| formula | symmetry | case | method | result |
|---|---|---|---|---|
| rhombohedral Ga2AsBi(11-20) surface | R3m | t_film = 6.4 Å | GGA-PBEsol | work function 4.59 eV |
| tetragonal CaPbB4C4(100) surface | I422 | t_film = 5.4 Å | GGA-PBE | surface energy 1.91 J m⁻² |